Calculated properties

crystal  symmetry  system  method  remark  minimum Griffith mode-I fracture toughness over crack-front directions [MPa m^0.5]  maximum Griffith mode-I fracture toughness over crack-front directions [MPa m^0.5]
table salt  Fm-3m, no. 225  cleavage on the (100) plane  DFT (r2SCAN)  this method missed its lab check; leaves out plastic flow and lattice trapping  0.141  0.142
copper  Fm-3m, no. 225  cleavage on the (100) plane  DFT (r2SCAN)  this method missed its lab check; leaves out plastic flow and lattice trapping  0.73  0.78